DFT results

| Compound | Symmetry | System | Theory | Remark | Result |
|---|---|---|---|---|---|
| tetragonal HfSiO4 | I41/amd | (H_i–La_Hf) defect complex, charge 0, C1 symmetry, atom: the defect's H, with 1 O as neighbours | r²SCAN | - | ω_E (stiffest axis, all other atoms clamped) 3131 1/cm; second-highest vibrational wavenumber from the single-atom partial Hessian (all other atoms frozen) 1211 1/cm; single-atom vibrational frequency in the softest direction with all other atoms frozen 727 1/cm |
| amorphous InGaO_x (In/Ga = 2/1) | - | hydroxyl's O at interstitial H (charge +1) | LAK with a full core hole on r2SCAN geometries | such values missed their lab check; a learned potential made the glass; some sites include a lasting rearrangement of the glass | mean change in the oxygen K-edge X-ray absorption onset energy of the same atom on introducing the defect (33 sites) 1.87 eV; O K-edge XANES onset shift vs. the same atom without the defect (min of 33 sites) 1.03 eV; O K-edge absorption onset shift relative to the same atom without the defect, maximum over 33 sites 2.54 eV; spread (1 s.d.) of the X-ray absorption onset shift at the oxygen K edge among 33 sites 0.35 eV; O K-edge NEXAFS onset shift from the defect-free reference at the same atom, averaged over 7 sites with 2 In nearest neighbors 1.53 eV; mean change in the oxygen K-edge X-ray absorption onset energy of the same atom on introducing the defect (4 sites coordinated to 2 In and 1 Ga) 2.04 eV |
| surface reaction CCCHCHCHCO_ads → CHCHCHCC_ads + CO_ads over Ir(100) | - | - | r2SCAN+rVV10//rev-vdW-DF2 | the same calculation in rev-vdW-DF2 missed its lab check | activation energy (E_a) relative to the adsorbed reactant state 0.42 eV |
| zircon-type ZrSiO4 | - | (Y_Zr–F_O) defect complex, charge +1, spin 1/2, about C1 symmetry, nucleus: Zr with 8 O at 2.07 to 2.31 Å, 2.2 Å from the atom with the most spin | r2SCAN on HSE06 geometries | - | C_Q(⁹¹Zr) -16.2 MHz; local spin population from Voronoi analysis -0.011 electrons |
| PH3 adsorbate on pristine zb ZnS(110), no passivation | - | not dissociated, surface concentration 0.82E14 cm-2 | ωB97M-V//r2SCAN+rVV10 | the same calculation in r2SCAN+rVV10 missed its lab check | electronic adsorption energy ΔE_ads, exothermic negative -0.76 eV |
| In-Ga-Zn oxide (amorphous, 3:1:2 metal atomic ratio) | - | H atom (neighbours Ga at 1.64 Å (which has 4 O), In at 2.16 Å (5 O); nearest O at 2.42 and 2.56 Å) at an O vacancy with one H 2.0 Å away (charge -1; as H on metal; the missing O was bonded to 3 In; the metals nearest to the vacant site are In at 1.7 Å, In at 1.7 Å, In at 2.2 Å, Ga at 3.6 Å and Ga at 3.6 Å) | LAK on r2SCAN geometries | such values missed their lab check, which had only other elements; a learned potential made the glass; metals trap two of the electrons, and in HSE06 such forms are almost never as stable as charge +1 | ²H quadrupole coupling C_Q (eQV_zz/h) 0.058 MHz; asymmetry parameter η of the electric field gradient tensor 0.34 |
| displacement of 2 H2O from [Sr(H2O)9]²⁺(aq) by C3H2O4²⁻(aq) to form [Sr(C3H2O4)(H2O)7](aq) | - | ligand, in any protonation state: malonate | ωB97M-V/SMD//B3LYP-D4 with no outer waters | this method missed its lab check; the method's mean absolute error on like measurements is 9.3 log units | log₁₀ K_bind (25 °C) 6.3; standard Gibbs free energy of reaction at 25 °C -35.8 kJ/mol |
| initially unpassivated silicon (111), 2×2 adatom model with rest atoms, after adsorbing 11.7 iodine atoms per nm² | - | lateral cell area of 1.53 nm² | r2SCAN+rVV10 | a rebuilt layer, which a real surface needn't reach; this method missed its lab check on level shifts | VBM of the upper half of the slab vs. vacuum -5.82 eV; conduction band minimum of the slab's upper half relative to vacuum -5.04 eV |
| reaction Ti(CH3)2Cp2* → Ti(CH2)(CH3)Cp2* + H* on Si/Ti-terminated C54-TiSi2(131) (axes a < b < c) | - | - | harmonic transition-state theory on r2SCAN+rVV10//rev-vdW-DF2 | the same calculation in rev-vdW-DF2 missed its lab check on barriers; the barrier may be too low, as DFT didn't follow the whole path | log₁₀ of the forward rate constant k_f (s⁻¹) at 200 °C 4.9; log₁₀ of the forward rate constant k_f (s⁻¹) at 300 °C 6.2; log₁₀ of the forward rate constant k_f (s⁻¹) at 400 °C 7.1; log10 of the reactive uptake coefficient per gas-surface collision at T = 300 °C 0.0 |
| interstitial C defect in the near-interface region of a SiO2/4H-SiC(1-100) stack | - | 1.2 Å inward from interface 2 in amorphous SiO2, bonded to 1 C + 3 Si at q = +2 and to 4 Si at q = -2 | HSE | one site in one model; the defect moves or rebonds away from this site; this method missed its lab check | isotropic C-13 hyperfine coupling of the atom with the largest spin density, charge state +1 79.0 MHz |
| amorphous GaZnO_x (Ga/Zn = 1/2) | - | O atom (neighbours Ga at 1.96 Å (which has 4 O), Zn at 2.02 Å (4 O), Ga at 2.07 Å (4 O), Zn at 2.10 Å (4 O); 2.48 Å from the defect) at an O vacancy (charge +2; the missing O was bonded to 1 Ga and 3 Zn; nearest metals Ga at 2.1 Å, Zn at 2.3 Å, Zn at 2.4 Å, Zn at 2.5 Å and Zn at 3.2 Å), smeared by 1 eV, energy axis anchored to the peak position measured for ZnO | r2SCAN with half a core hole | such values missed their lab check; a learned potential made the glass | oxygen K-edge photoabsorption onset (defined by σ reaching 0.25 Mb) 532.27 eV; normalized first moment of the O K-edge XAS spectrum over 528–548 eV 538.62 eV; O K-edge NEXAFS peak position (1st of 3) 534.5 eV; energy of the 2nd of 3 maxima in the oxygen K-edge X-ray absorption spectrum 536.3 eV; energy of the 3rd of 3 peaks in the O K-edge XAS spectrum 543.4 eV |
| α-cristobalite SiO2(101) with 4.9 single silanols per nm² | - | band of the bend of OH bonded to Si (the higher in wavenumber of 2 such; one mode per cell) at the reacting site after the step Hf-O-H* + InMe3 → Hf-O-InMe2* + CH4 (earlier: HfCl4 binds at O-H and loses Cl as HCl, then H2O replaces the grafted group's Cl with OH, releasing HCl (three times)), 1.6 nm² cell | r2SCAN+rVV10 | not checked against measurements; the product may have lower forms | absolute IR intensity A per cell (E-field perpendicular to the surface) 110 km/mol |
| luzonite Ga3AlAs4 | P-43m | Ag on Al's site, an ordered alloy | HSE | - | ZPL energy for electron capture by the -1 charge state 0.90 eV |
| rutile GeO2 | P42/mnm | As on Ge's site next to Si on Ge's site, charge -1, C2v symmetry, atom: the defect's Si, with 6 O as neighbours | r²SCAN | - | on-site force constant along the stiffest axis (all other atoms fixed) 36.4 eV/Å²; on-site IFC (intermediate axis, other atoms fixed) 28.3 eV/Å²; on-site IFC (softest axis, other atoms fixed) 13.6 eV/Å² |
| acetylacetone (enol) adsorbed on fluorinated α-Al2O3(1-102), with 8.2 terminal F and 8.2 bridging F per nm² | - | coverage 0.82 per nm², intact | r2SCAN+rVV10 | the surface is metastable, as it has a lower form; a bond of the surface opens | shortest bond from adsorbate O to surface Al 1.74 Å; min. d(H···F), H-bond with the adsorbed molecule's O-H as the donor 1.65 Å; largest change in oxygen-hydrogen bond length on adsorption -0.050 Å; largest change in d(C–C) from the free to the adsorbed molecule -0.027 Å; largest change in carbon-oxygen bond length on adsorption 0.023 Å |
| Si-C scission of SiF3-CH2OH by HF2⁻ in water, modelling a low-k film before or after plasma exposure | - | 1 M etchant, 3 more waters treated explicitly, associative channel | LC-ωPBE-D3(BJ)/SMD//B3LYP-D4 | this method missed its lab check; the change with temperature is unreliable | per-bond log10 TST rate (rate in s⁻¹) for 1 M etchant at T = 80 °C -3.8 |
| cyclo[C(CHCH3)CHCHCHCH](ads) → cyclo[C(CHCH2)CHCHCHCH](ads) + H(ads) on Ni/Si-terminated NiSi(010), axes ordered b < a < c | - | - | r2SCAN+rVV10//rev-vdW-DF2 | the same calculation in rev-vdW-DF2 missed its lab check | activation energy (E_a) relative to the adsorbed reactant state 1.39 eV; E_a,app (from the gas-phase reactant) -2.28 eV |
| rutile SnO2 | - | In_Sn defect, charge 0, spin 1/2, about Cs symmetry, nucleus: Sn with 6 O at 2.04 to 2.07 Å, 4.74 Å from the atom with the most spin | DD-PBE0 on HSE06 geometries | - | local spin population from Voronoi analysis 0.000 electrons |
| H elimination from adsorbed cyclo[CH2CH2CH2CHCH] to adsorbed cyclo[CH2CH2CHCHCH] plus adsorbed H on the Al-terminated NiAl(100) surface | - | - | harmonic transition-state theory on r2SCAN+rVV10//rev-vdW-DF2 | the same calculation in rev-vdW-DF2 missed its lab check on barriers | log₁₀ of the forward rate constant k_f (s⁻¹) at 200 °C 4.8; log₁₀ of the forward rate constant k_f (s⁻¹) at 300 °C 6.3; log₁₀ of the forward rate constant k_f (s⁻¹) at 400 °C 7.3; log₁₀(k_−1/s⁻¹), reverse step, per site with θ = 1 for each reacting adsorbate, T = 300 °C 2.4; log10 of the reactive uptake coefficient per gas-surface collision at T = 300 °C 0.0 |
| AlN | - | (Ge_Al–C_N) defect complex, charge -1, spin 1/2, about Cs symmetry, nucleus: Al with 4 N at 1.87 to 1.91 Å, 2.95 Å from the atom with the most spin, mean of 2 alike | r2SCAN on HSE06 geometries | this charge is never the stable one; the isotropic part lacks core polarization | isotropic ²⁷Al HFCC -10.9 MHz; b(²⁷Al) = (A_∥ − A_iso)/2 1.38 MHz |
| hydroxylated monoclinic HfO2(001), with 7.6 bridging OH per nm², then modified (added HF: 0.9 per nm²) | - | recoil ejection of HfF from the surface, 18.02 eV of recoil energy imparted along the outward normal to the entire HfF moiety, attached via 6 Hf–O bonds with its Hf lying 1.90 Å beneath the topmost atom, 1.06 nm² simulation cell, 0 K, single run | r2SCAN molecular dynamics | may be off, as the trajectory didn't conserve energy well | ΔPE at 276.21 fs 11.40 eV |
| reaction CH3* → CH2* + H* on Al-terminated γ-TiAl(110) precovered with 10.2 CH3 per nm² | - | simulation cell of 1.37 nm² in the surface plane | rev-vdW-DF2 | this method missed its lab check on clean surfaces' barriers; the layer has a lower arrangement that the search missed; the surface itself rearranges; counts from the reactant's rearranged layer; the top may be too high, as its layer is in a higher form than the reactant's; may include a further rebuilding of the surface | coverage-induced shift of the transition-state energy from its clean-surface value, both relative to the gas phase 0.05 eV |
| zinc-blende BN | - | (V_N–C_N) defect complex, charge +1, spin 1/2, about Cs symmetry, nucleus: B with 3 N at 1.48 to 1.49 Å, 2.92 Å from the atom with the most spin, mean of 2 alike | HSE | in a test radical the isotropic part was over 25% off the all-electron value | boron-11 hyperfine tensor eigenvalue closest to zero 5.21 MHz; principal ¹¹B hyperfine coupling constant with the second-largest absolute value 5.38 MHz; ¹¹B principal hyperfine component A_zz (largest in magnitude) 36.3 MHz; core spin-polarisation contribution to the ¹¹B Fermi contact term -12.7 MHz |
| reaction Cu(dmap)2* → Cu(CH3N(CH3)CH2C(CH3)O)(dmap)* + H* on Al/Cu-terminated θ-CuAl2(101) | - | dmap: 1-dimethylamino-2-propoxide | RPBE//rev-vdW-DF2 | this method puts whole depositions too far uphill; a bond is so stretched that an adsorbate may be little more than its pieces | ΔE_rxn (species adsorbed separately) 1.19 eV |
| intact Al–O bond close to the Al2O3/GaN(0001) interface | - | 1.1 Å into the amorphous Al2O3 from interface 2, the N face, (000-1), of GaN against Al2O3, total charge 0, reaction: Al-O + H2 → Al-H + H-O | HISS | one path at one site in one model; not checked against measurements | barrier for the forward reaction 1.69 eV; reverse reaction barrier 0.40 eV; reaction energy (negative = exothermic) 1.28 eV |
| Zn2SnO4 (P4122) with 6.25% of the Zn sites occupied by Si (1.5×10²¹ cm⁻³) | - | periodic neutral impurity centers of point group 2, first coordination shell of 4 O, pristine r2SCAN lattice vectors, non-SOC calculation | r²SCAN | not checked against measurements; another form is close in energy, and other methods may prefer it | number of free electrons donated by each dopant atom 2 |
| amorphous GaZnO_x (Ga/Zn = 5/1) | - | O atom (bonded to 3 Ga; 3.71 Å from the defect) at interstitial H (charge +1; as a hydroxyl; nearest metals Ga at 2.3 Å, Ga at 2.4 Å, Ga at 2.6 Å, Zn at 2.6 Å and Ga at 3.1 Å) | r²SCAN | not checked against measurements; a learned potential made the glass; without the cell's charged background, about 0.2 eV higher per unit of positive charge; with the core hole its sign may differ | O 1s XPS binding energy shift (initial-state approximation) referenced to the mean of all O sites in the defect-free film -0.21 eV; O 1s binding energy shift without final-state effects, relative to the same atom in the absence of the defect 0.14 eV |
| cubic Y2O3 | - | Fe_Y defect, charge state -2, total spin 3/2, Y site with CN = 6 (avg. Y–O 2.28 Å), point group ≈ C1 | r2SCAN on HSE06 geometries | - | total iron spin population 3.13 electrons; total oxygen spin population 0.04 electrons; total yttrium spin population -0.17 electrons |
| (110)-oriented α-PdCl2 | - | reaction Pd(CH3CN)* + 2 Cl* → Pd vacancy + PdCl2(CH3CN)(g) at a top Pd atom (originally bonded to 4 Cl), lateral cell area of 1.55 nm² | RPBE//r2SCAN+rVV10 | not checked against measurements; a state may be metastable | energy to desorb the etch product 1.34 eV |
| MgO | Fm-3m | Ge on Mg's site, net spin 0 μB at charge +2 and 1 μB at charge +1 | HISS | one charge is never the lowest (negative U); from an extrapolated curve; such values missed their lab check | Franck–Condon energy E_FC in final charge state +1, from the ground-state geometry of initial charge state +2 2.20 eV; Huang–Rhys factor on the q = +1 potential energy surface, starting from the q = +2 structure 33 |
| GaN(0001) with three F for every four top Ga atoms, after adsorption of 3.8 HF per nm² | - | lateral cell area of 1.05 nm² | r2SCAN+rVV10 | a rebuilt layer, which a real surface needn't reach; the polar slab has an unscreened field | mean net Bader charge before modification, lifted surface N atoms bonded to 3 added H atoms -1.67 e; mean Bader charge on the modified surface, lifted N bonded to 3 added H -1.22 e |
| InP | - | Ag_In defect, most stable configuration of each charge state | HSE | - | (0/-1) CTL above the VBM 0.32 eV; pressure coefficient of ε(0/-1) − E_V -1 meV/GPa; d(E_C − E_T)/dp, 0/-1 level 89 meV/GPa |